DFT results

## PdRuF6 [R-3], Os substituting for Ru, 1 in 4
DFT (PBEsol) results
remark: doubtful: the cells may be in different spin or electronic states, so their differences needn't come from the stated change
energy of substitution: 0.50 eV

## PdNi<sub>4</sub> [I4/mmm, #139], (101) face, thickness t = 10.1 Å
DFT (r2SCAN) results
density of states within about 0.2 eV of the Fermi energy: 0.899 states/eV per atom
spin polarisation in the vicinity of the Fermi level: -66.63 %
maximum atom-resolved spin moment: 1.031 μ_B

## AlB2-type YB<sub>2</sub>, Cl-for-B substitution, substitution level 1/16
hybrid DFT (HSE06) results
remark: doubtful: it includes the strain energy of another functional's geometry
energy of substitution: 1.02 eV

## Hf<sub>4</sub>FeSi [P4/mcc, #124], (101) face, thickness t = 8.2 Å
GAM results
work function φ: 3.67 eV

## Hf<sub>2</sub>Ni<sub>9</sub>As [P4/mmm, #123], Nb-for-Hf substitution, substitution level 1/8
DFT (r2SCAN) results
energy of substitution: 1.00 eV

## Pd<sub>2</sub>AgSb [Fm-3m, #225]
DFT (PBEsol) results
average volume per atom: 16.7 Å³/atom

## MgScZr2, (110) film, about 9 Å thick
DFT (PBEsol) results
work function φ: 3.63 eV

## Cu<sub>2</sub>Sn<sub>3</sub> [P6<sub>3</sub>/mmc, #194], (0001) face, thickness t = 18.8 Å
r2SCAN+rVV10 results
density of states within about 0.2 eV of the Fermi energy: 0.340 states/eV per atom

## CaAl2O4 [P21/m], Hg substituting for Al (site 2 of 2), 1 in 16
DFT (PBEsol) results
remark: doubtful: two programs disagree under PBEsol
energy of substitution: 10.38 eV

## Sr4BiTe2Br [I4/mmm], neutral Br vacancy, 32-atom cell
DFT (r2SCAN) results
mean outward relaxation of the nearest neighbours around the defect: 0.010 Å
maximum host-atom displacement Δr<sub>max</sub>: 0.015 Å

## RuPd<sub>2</sub>NiGe<sub>2</sub> [P4<sub>2</sub>/nmc, #137], (100) face, thickness t = 5.5 Å
hybrid DFT (HSE06) results
density of states within about 0.2 eV of the Fermi energy: 0.316 states/eV per atom

## Ta<sub>5</sub>Cr [Cmmm, #65]
SevenNet-l3i5 (machine-learned potential) results
remark: without LO-TO splitting
highest phonon wavenumber at q = 0 (without LO–TO splitting): 249 cm⁻¹

## ZrGeO<sub>4</sub> [C2/c, #15], Bi-for-Ge substitution, substitution level 1/4
DFT (r2SCAN) results
energy of substitution: 3.94 eV

## Rb<sub>2</sub>TeSe<sub>2</sub> [Cmc2<sub>1</sub>, #36], (110) face, thickness t = 6.3 Å
N12-SX results
calculated VBM–CBM gap: 2.41 eV

## Bi2Te3-type In<sub>2</sub>Te<sub>3</sub>, Nb-for-In substitution, substitution level 1/14
r2SCAN+rVV10 results
a: 4.250 Å
lattice parameter c: 30.02 Å
average nearest-neighbor distance at the 6-coordinate dopant site: 2.841 Å
change in average atomic volume: 1.552 %

## cubic CaSiO<sub>3</sub> perovskite, Co-for-Ca substitution, with 12.5% cobalt
DFT (PBEsol) results
remark: doubtful: the cell's symmetry or starting geometry may have kept it from a lower structure
maximum atom-resolved spin moment: 2.624 μ_B